Within BEEF-vdW, MoNi$_5$ [P$\bar{6}$2m] is found to have a V/N of 11.7 Å^3/atom.

Within PET-OMat-S (machine-learned potential), half-Heusler TiPtGe [F$\bar{4}$3m] is found to have a lowest zone-center optical phonon frequency (negative if imaginary) of 189.7 cm^-1.